[HSE12s] Sc4HfZrIn2 (I4/mmm): average DOS within approximately ±0.4 eV of the Fermi level = 0.760 states/eV per atom, GH = 46.88 GPa, Hill-averaged Young's modulus = 117.0 GPa, maximum zone-centre vibrational frequency of the computational cell = 243.2 cm^-1, ΔH_mix relative to Sc2ZrIn (P4/mmm) and Sc2HfIn (P4/mmm) = 0.190 meV atom⁻¹, ν_VRH = 0.248
[rVV10] rhombohedral WTe3Se8 (R-3m, no. 166): average DOS within approximately ±0.4 eV of the Fermi level = 0.402 states/eV per atom
[optB86b-vdW] monoclinic In2B5N4As3 (Cm, no. 8): average DOS within approximately ±0.4 eV of the Fermi level = 0.182 states/eV per atom
[HISS] tetragonal Zr6Ti4CuAg (I4/mmm, no. 139): average DOS within approximately ±0.4 eV of the Fermi level = 0.753 states/eV per atom